Computed values

a collision-limit estimate on PBE0-D3(BJ) with Lindemann falloff run on the gas-phase reaction MoO2Cl → MoO2 + Cl (remark: not checked against measurements) finished: log10 of an upper bound on the rate constant in s⁻¹ (300 °C, in 100 Pa of N2) = -26.7